* bare monoclinic HfO2(-111), one impact of a neutral 50 eV Xe atom, incident along the normal, aimed at a point 0.1 Å from the highest Hf atom, on a line that passes 1.69 Å from O at the top and 0.10 Å from Hf 0.9 Å below the top, slab at 0 K: r2SCAN molecular dynamics (remark: not checked against measurements; one trajectory, not a mean) final kinetic energy of the scattered Xe atom 3.30 eV, final-to-initial energy ratio of scattered Xe 6.6 %, angle of emergence of the backscattered Xe from the normal 11 °, scattering angle of reflected Xe relative to the incident direction 169 °